DFT results

Within hybrid DFT (HSE06), cubic LiRh2Ga (space group Fm-3m) (constrained to the LiRh2Al lattice) is found to have a theoretical VBM–CBM gap of 0.00 eV. orthorhombic CaZn3SeTeS2 (space group Pmm2) was studied in DFT (LDA), where its theoretical VBM–CBM gap equals 1.00 eV. Within DFT-PBEsol, BaPdZn2 (space group R-3m) (+1.2% biaxial strain in the (0001) plane) is found to have a theoretical VBM–CBM gap of 0.00 eV. trigonal PbP (space group P-3m1) was studied in rev-vdW-DF2, where its theoretical VBM–CBM gap equals 0.00 eV.